Simulation summary

CHNH* on Si-terminated NiSi2(111) | rev-vdW-DF2 | total net Bader charge summed over the adsorbate atoms: -1.36 e | Δφ on adsorption at 1.15 nm² per adsorbate: -0.37 eV | highest unscaled harmonic adsorbate frequency ω_max: 3411 cm⁻¹
amorphous gallium zinc oxide with an atomic Ga:Zn ratio of 1:1, Zn atom (bonded to 4 O; 3.99 Å from the defect) at an O vacancy (charge +2; the missing O was bonded to 1 Ga and 2 Zn; nearest metals Ga at 1.8 Å, Zn at 2.1 Å, Zn at 2.2 Å, Ga at 3.2 Å and Zn at 3.5 Å) | r²SCAN (remark: not checked against measurements; a learned potential made the glass; without the cell's charged background, about 0.2 eV higher per unit of positive charge; with the core hole its sign may differ) | initial-state Zn 1s core-level binding energy shift relative to the Zn average in the defect-free film: -0.13 eV | Zn 1s binding energy shift in the initial-state approximation, relative to the same atom without the defect: 0.21 eV
gas-phase dissociative ionization e⁻ + FeCpH(CO)2 → FeCp(CO)2 + H⁺ + 2 e⁻ | B2GP-PLYP-D3(BJ)//ωB97X-D3(BJ) (remark: not checked against measurements; spin-contaminated) | 0 K thermochemical threshold energy: 16.63 eV
(10-10) surface of β-Si3N4 terminated by NH2 (4.5 nm⁻²) and NH (4.5 nm⁻²), etch step (*N)3Si(NH2) + HF(g) + NH3(g) → (*N)3SiF + NH3(g) + NH3(g) (HF replacing NH2, with NH3 as the proton's relay), supercell cross-section 1.32 nm² | r2SCAN+rVV10 (remark: not checked against measurements) | total adsorption energy of the two co-adsorbed reactants (negative for exothermic adsorption): -1.44 eV | ΣE(isolated products) − ΣE(isolated reactants): -1.00 eV | reaction energy from separated reactants to separated products at the most favorable site found: -1.14 eV | ΔE (separated reactants → adsorbed products): -1.75 eV | energy cost of releasing both volatile products from the surface into the gas phase: 0.74 eV